First-principles data

Compound; Space group; System; Theory; Remark; Integrated spin magnetization in the atom's Voronoi volume [electrons]
orthorhombic hafnium oxide (HfO2); Pca21; N_O-N_O, charge +3, spin 1/2, on the O site with 3 Hf at a mean 2.10 Å and the O site with 4 Hf at a mean 2.18 Å, about C1 symmetry, nucleus: Hf with 5 O at 1.96 to 2.16 Å and 2 N at 2.24 to 2.40 Å, 2.4 Å from the atom with the most spin; r²SCAN on HSE06 geometries; the electron may be partly the host's own; 0.053
baddeleyite (ZrO2); -; Cl_O-H_i, charge -1, spin 1/2, on the O site with 3 Zr at a mean 2.09 Å, about C1 symmetry, nucleus: Zr with 6 O at 2.12 to 2.30 Å and 1 Cl at 2.47 Å, with the most spin; r²SCAN on HSE06 geometries; -; 0.379